DFT results

formula; symmetry; system; theory; remark; result
ordered AlP₀.₂₅As₀.₇₅; P3m1, #156; -; TPSS; -; hole effective mass mh* harmonically averaged over directions 0.327 mₑ
Ti₃Sr₂BaO₉; P4/mmm, #123; -; LDA; doubtful; hole effective mass mh* harmonically averaged over directions 1.127 mₑ
MnSe; R-3m; -; r2SCAN; -; "hole effective mass mh* harmonically averaged over directions 0.305 mₑ; highest spin magnetic moment among all atomic sites 4.371 μ_B"
SnCdLi₂S₄; I4̄2m, #121; -; PBEsol; -; hole effective mass mh* harmonically averaged over directions 0.557 mₑ
rock-salt NaBr; -; -; GLLB-SC; -; hole effective mass mh* harmonically averaged over directions 1.211 mₑ
SnHfO₄; P2/c, #13; -3.6% biaxial strain in the (010) plane, other dimensions held; PBE; doubtful; hole effective mass mh* harmonically averaged over directions 3.443 mₑ
ordered Ga₀.₅Al₀.₅P; P3m1, #156; -; PBE; -; hole effective mass mh* harmonically averaged over directions 0.318 mₑ
Nb₂ScLaO₈; I4̄, #82; -1.5% uniaxial strain along [001]; PBEsol; -; "hole effective mass mh* harmonically averaged over directions 1.692 mₑ; elastic strain energy 1.408 meV/atom; uniaxial tensile stress (negative in compression) -2.323 GPa"
ordered Mg₀.₇₅Zn₀.₂₅S; C2/m, #12; +1.2% biaxial strain in the (010) plane; LAK; -; hole effective mass mh* harmonically averaged over directions 0.743 mₑ
Sn3SiO8; Immm; +0.75% biaxial strain in the (001) plane; PBEsol; -; "hole effective mass mh* harmonically averaged over directions 1.387 mₑ; elastic strain energy 1.742 meV/atom; average in-plane normal stress (+ tensile, − compressive) 3.706 GPa"
alpha-quartz GeO₂; -; +3% biaxial strain in the (0001) plane, other dimensions held; LAK; doubtful; hole effective mass mh* harmonically averaged over directions 4.093 mₑ
HfZrPb₂O₆; I4mm, #107; -; PBEsol; -; hole effective mass mh* harmonically averaged over directions 0.562 mₑ
AgH₄SbO₄; P2/m, #10; on the lattice of AgH4AsO4; PBE+D3(BJ); -; hole effective mass mh* harmonically averaged over directions 1.387 mₑ
ordered AlP₀.₆₂₅As₀.₃₇₅; Pm, #6; -; r2SCAN; -; hole effective mass mh* harmonically averaged over directions 0.381 mₑ
Sn₃CdO₄; P4mm, #99; on the lattice of MgSn3O4; LDA; doubtful: the gap is so narrow that the bands may be inverted; hole effective mass mh* harmonically averaged over directions 0.788 mₑ
HfZrO4; Pmmm; -; PBEsol; -; hole effective mass mh* harmonically averaged over directions 1.948 mₑ
BaSrHf2O6; P4/mmm; +2% biaxial strain in the (001) plane, other dimensions held; PBE; doubtful; hole effective mass mh* harmonically averaged over directions 1.309 mₑ
Cu2GaAlO4; P2/m; at 7.5 GPa; PBE; doubtful; hole effective mass mh* harmonically averaged over directions 1.043 mₑ
Zn₃CdMg₂O₆; P3m1, #156; +1.2% biaxial strain in the (11-20) plane; PBEsol; -; "hole effective mass mh* harmonically averaged over directions 1.131 mₑ; elastic strain energy 2.674 meV/atom; average in-plane normal stress (+ tensile, − compressive) 3.511 GPa"
TaScBa₂O₆; Pmm2, #25; -2% biaxial strain in the (010) plane; LAK; doubtful; hole effective mass mh* harmonically averaged over directions 1.661 mₑ
CSi₉; I4̄, #82; -; GFN1-xTB (tight binding); -; "hole effective mass mh* harmonically averaged over directions 0.544 mₑ; polycrystalline shear modulus in the Voigt-Reuss-Hill approximation 54.56 GPa; polycrystalline Young's modulus (Hill) 139.4 GPa; elastic stiffness constant C11 165.4 GPa; elastic stiffness constant C12 66.95 GPa"
Sr2HfSi2O8; P4bm; -; r2SCAN; doubtful; hole effective mass mh* harmonically averaged over directions 7.090 mₑ
1T-HfS₂; P3̄m1, #164; +2% uniaxial strain along [1-100], other dimensions held; LDA; -; hole effective mass mh* harmonically averaged over directions 0.649 mₑ
CaO; -; at 0.5 GPa; PW91; -; hole effective mass mh* harmonically averaged over directions 0.869 mₑ